trigonal MgSe2Zn (P3m1)
functional: PBE
bulk modulus: 50 GPa

tetragonal BaO6SrTi2 (P4/mmm)
functional: PBE
formation energy: -3.1 eV per atom